Calculated properties

trigonal MoWSi2C4 (space group P3m1, #156); PET-OMAD-S (machine-learned potential); E_f 0.2 eV atom⁻¹
orthorhombic LuTaN2O (space group Pmc2_1, #26); r²SCAN+rVV10; E_f -2.2 eV atom⁻¹
MgAgAl (space group Cmcm); r²SCAN+D3(BJ) (remark: doubtful: it includes the strain energy of another functional's geometry); E_f -0.1 eV atom⁻¹
KTaF6 (space group R-3); r2SCAN meta-GGA; E_f -3.5 eV atom⁻¹
Sn4Ge7Si (space group P3m1); DFT (PBEsol); E_f 0.1 eV atom⁻¹
trigonal Ti4In2CO (space group P-3m1, #164); HSE06 hybrid DFT; E_f -1.1 eV atom⁻¹
cubic K2NaBi (space group F-43m, #216); PET-OMat-S (machine-learned potential); E_f -0.3 eV atom⁻¹
trigonal Y3PtZn2 (space group P-3m1, #164); optB86b-vdW; E_f -0.7 eV atom⁻¹
rhombohedral Zr2Pt2SnSi (space group R3m, #160); PET-OMat-S (machine-learned potential); E_f -1.0 eV atom⁻¹
monoclinic Zn2Sn2S3Se (space group Cm, #8); HSE06 hybrid DFT; E_f -0.6 eV atom⁻¹
rhombohedral KAuCl2 (space group R-3m, #166); HSE06 hybrid DFT; E_f -1.2 eV atom⁻¹
Sc2S2Se (space group Immm); PET-OMat-S+D3(BJ) (machine-learned potential); E_f -1.9 eV atom⁻¹